CCSD(T)//ωB97X-D3(BJ) gives the gas-phase dissociative ionization e⁻ + Ir(CNMe) → Ir + CNMe⁺ + 2 e⁻ (CNMe: methyl isocyanide) (remark: not checked against measurements; some of this molecule's thresholds have a large triples correction) a minimum energy thermochemically required for the reaction at 0 K of 14.02 eV. PBE0-D3(BJ)//ωB97X-D3(BJ) gives the gas-phase dissociative electron attachment e⁻ + PPhCl2 → PPhCl + Cl⁻ (remark: not checked against measurements) a minimum energy thermochemically required for the reaction at 0 K of -0.29 eV. PBE0-D3(BJ)//ωB97X-D3(BJ) gives the gas-phase dissociative ionization e⁻ + ZrMe4 → ZrMe3 + CH3⁺ + 2 e⁻ (remark: not checked against measurements) a minimum energy thermochemically required for the reaction at 0 K of 13.11 eV. CCSD(T)//ωB97X-D3(BJ) gives the gas-phase ionizing electron–AsH(SiH3) collision yielding H + As(SiH3)⁺ + 2e with the ion in a rearranged structure (remark: not checked against measurements) a minimum energy thermochemically required for the reaction at 0 K of 11.26 eV. CCSD(T)//ωB97X-D3(BJ) gives the gas-phase ion-pair formation e⁻ + BCl3(NHMe2) → BCl3⁻ + HNMe2⁺ + e⁻ (remark: not checked against measurements) a minimum energy thermochemically required for the reaction at 0 K of 9.22 eV. ωB97M-V//ωB97X-D3(BJ) gives the gas-phase ionizing electron–MoO2HCl collision yielding Cl + MoO2H⁺ + 2e with the ion in a rearranged structure (remark: not checked against measurements; unsure, as CCSD(T) disagrees) a minimum energy thermochemically required for the reaction at 0 K of 12.22 eV. B2GP-PLYP-D3(BJ)//ωB97X-D3(BJ) predicts that dissociative electron ionisation of an isolated VBr molecule (products: V, Br⁺, 2 e⁻) (remark: not checked against measurements; includes a large, rough spin-orbit shift; a ground state's spin is unsure) has a minimum energy thermochemically required for the reaction at 0 K of 15.26 eV. ωB97M-V//ωB97X-D3(BJ) gives electron-impact dissociative attachment of TaCl2Br3 gas forming TaClBr3 and Cl⁻ (remark: not checked against measurements) a minimum energy thermochemically required for the reaction at 0 K of -0.16 eV. PBE0-D3(BJ)//ωB97X-D3(BJ) gives the gas-phase dissociative ionization e⁻ + SiCl2(SMe2) → SiCl2⁺ + Me2S + 2 e⁻ (remark: not checked against measurements) a minimum energy thermochemically required for the reaction at 0 K of 10.34 eV. ωB97M-V//ωB97X-D3(BJ) gives dissociative ionization of gaseous Ti(GeH3)Cl3 into Ti(GeH3)Cl2 + Cl⁺ + 2 e⁻ by electron impact (remark: not checked against measurements) a minimum energy thermochemically required for the reaction at 0 K of 17.06 eV. B2GP-PLYP-D3(BJ)//ωB97X-D3(BJ) predicts that dissociative ionization of gaseous RhF4 into RhF3 + F⁺ + 2 e⁻ by electron impact (remark: not checked against measurements) has a minimum energy thermochemically required for the reaction at 0 K of 20.09 eV. ωB97M-V//ωB97X-D3(BJ) gives the gas-phase dissociative electron attachment e⁻ + AsH2(SiMe3) → AsH(SiMe3) + H⁻ (remark: not checked against measurements) a minimum energy thermochemically required for the reaction at 0 K of 2.34 eV. ωB97M-V//ωB97X-D3(BJ) predicts that the gas-phase dissociative ionization e⁻ + Ir(MeCp)(chd) → Ir(chd) + MeCp⁺ + 2 e⁻ (chd: 1,3-cyclohexadiene) (remark: not checked against measurements; a ground state's spin is unsure) has a minimum energy thermochemically required for the reaction at 0 K of 13.57 eV. B2GP-PLYP-D3(BJ)//ωB97X-D3(BJ) gives the EI fragmentation IrBr(CO)3 + e⁻ → [CO]⁺ + IrBr(CO)2 + 2e⁻ (gas phase) (remark: not checked against measurements) a minimum energy thermochemically required for the reaction at 0 K of 15.59 eV. PBE0-D3(BJ)//ωB97X-D3(BJ) gives the gas-phase dissociative ionization e⁻ + CrI3 → CrI2 + I⁺ + 2 e⁻ (remark: not checked against measurements; includes a large, rough spin-orbit shift) a minimum energy thermochemically required for the reaction at 0 K of 11.98 eV. CCSD(T)//ωB97X-D3(BJ) gives electron-impact dissociative attachment of MoF3Cl3 gas forming MoF3Cl2 and Cl⁻ (remark: not checked against measurements; some of this molecule's thresholds have a large triples correction) a minimum energy thermochemically required for the reaction at 0 K of -1.92 eV. PBE0-D3(BJ)//ωB97X-D3(BJ) predicts that the gas-phase dissociative electron attachment e⁻ + Te(OMe) → Te⁻ + OCH3 (remark: not checked against measurements) has a minimum energy thermochemically required for the reaction at 0 K of 0.11 eV. CCSD(T)//ωB97X-D3(BJ) gives the EI fragmentation W(CO)(NH3) + e⁻ → [NH3]⁺ + W(CO) + 2e⁻ (gas phase) (remark: not checked against measurements; a ground state's spin is unsure) a minimum energy thermochemically required for the reaction at 0 K of 11.57 eV. r²SCAN-D4//ωB97X-D3(BJ) predicts that electron-impact dissociative attachment of RhOF gas forming RhF and O⁻ (remark: not checked against measurements; an electronic state is unsure) has a minimum energy thermochemically required for the reaction at 0 K of 3.04 eV. CCSD(T)//ωB97X-D3(BJ) gives dissociative ionization of gas-phase AlH3(AsH3) by electron impact to give AlH2(AsH3)⁺ + H + 2e⁻ (remark: not checked against measurements) a minimum energy thermochemically required for the reaction at 0 K of 9.51 eV. ωB97M-V//ωB97X-D3(BJ) predicts that dissociative electron ionisation of an isolated SiH molecule into Si⁺, neutral H and 2 outgoing electrons (remark: not checked against measurements) has a minimum energy thermochemically required for the reaction at 0 K of 10.99 eV. ωB97M-V//ωB97X-D3(BJ) gives the gas-phase dissociative ionization e⁻ + AgMe → Ag + CH3⁺ + 2 e⁻ (remark: not checked against measurements) a minimum energy thermochemically required for the reaction at 0 K of 11.60 eV. B2GP-PLYP-D3(BJ)//ωB97X-D3(BJ) gives the gas-phase dissociative electron attachment e⁻ + Pt(OAc) → Pt + OAc⁻ (remark: not checked against measurements; a ground state's spin is unsure) a minimum energy thermochemically required for the reaction at 0 K of -0.24 eV. B2GP-PLYP-D3(BJ)//ωB97X-D3(BJ) predicts that dissociative ionization of gaseous SnH2Cl2 into SnHCl2 + H⁺ + 2 e⁻ by electron impact (remark: not checked against measurements) has a minimum energy thermochemically required for the reaction at 0 K of 16.52 eV. ωB97M-V//ωB97X-D3(BJ) gives the gas-phase dissociative ionization e⁻ + GaF3(NCMe) → GaF2(NCMe)⁺ + F + 2 e⁻ (NCMe: acetonitrile) (remark: not checked against measurements) a minimum energy thermochemically required for the reaction at 0 K of 12.33 eV. PBE0-D3(BJ)//ωB97X-D3(BJ) gives dissociative ionization of gaseous TeO2Br into TeO2 + Br⁺ + 2 e⁻ by electron impact (remark: not checked against measurements) a minimum energy thermochemically required for the reaction at 0 K of 12.75 eV. PBE0-D3(BJ)//ωB97X-D3(BJ) gives the gas-phase dissociative ionization e⁻ + EtC≡CEt → CH3CH2CC⁺ (rearranged) + C2H5 + 2 e⁻ (parent molecule: 3-hexyne) a minimum energy thermochemically required for the reaction at 0 K of 13.08 eV. B2GP-PLYP-D3(BJ)//ωB97X-D3(BJ) predicts that the gas-phase dissociative electron attachment e⁻ + Rh(acac)(C4H6) → Rh(acac)⁻ + 1,3-C4H6 (acac: acetylacetonato, ligand: butadiene) (remark: not checked against measurements; a ground state's spin is unsure) has a minimum energy thermochemically required for the reaction at 0 K of 3.02 eV. B2GP-PLYP-D3(BJ)//ωB97X-D3(BJ) predicts that the gas-phase dissociative ionization e⁻ + Ir(EtCp)(CO)2 → Ir(EtCp)(CO) + CO⁺ + 2 e⁻ (remark: not checked against measurements; a ground state's spin is unsure) has a minimum energy thermochemically required for the reaction at 0 K of 17.25 eV. B2GP-PLYP-D3(BJ)//ωB97X-D3(BJ) predicts that the polar dissociation of an isolated Si(GeH3)Cl3 molecule to Si(GeH3)Cl2⁺ and Cl⁻ by electron impact (remark: not checked against measurements) has a minimum energy thermochemically required for the reaction at 0 K of 8.22 eV. r²SCAN-D4//ωB97X-D3(BJ) gives electron-impact dissociative attachment of MoCl(CO)2 gas forming Mo(CO)2 and Cl⁻ (remark: not checked against measurements; a ground state's spin is unsure) a minimum energy thermochemically required for the reaction at 0 K of 0.74 eV. ωB97M-V//ωB97X-D3(BJ) gives the reaction HOCO(g) + e⁻ → CO⁺(g) + OH(g) + 2e⁻ (parent molecule: hydroxyformyl radical) (remark: not checked against measurements) a minimum energy thermochemically required for the reaction at 0 K of 15.23 eV.